Computed values

According to r²SCAN on r²SCAN+rVV10 geometries, intact adsorbed acetylacetone (enol) on adsorbate-free (100) surface of Si₀.₅Ge₀.₅ with p(2×2)-ordered tilted dimers (coverage = 0.82/nm2) (remark: one random arrangement of the alloy) has a vacuum level with the adsorbate relative to that of the adsorbate-free surface of -0.41 eV.
According to DD-r²SCAN, an As–vacancy defect pair (As_N–V_N) in α-GaN (total magnetic moment 1 μB for q = +2 and 0 μB for q = +1) (remark: one charge is never the lowest (negative U); such values missed their lab check) has an E_em^vert (e⁻ capture, initial q = +2) of 2.15 eV, a vertical excitation energy from the defect level to the CBM, initial charge state +1 of 3.63 eV, a vertical emission energy for recombination of a valence band hole with the defect in charge state +1 of 0.06 eV and a vertical absorption energy for exciting a valence band electron to the defect at charge +2 of 1.54 eV.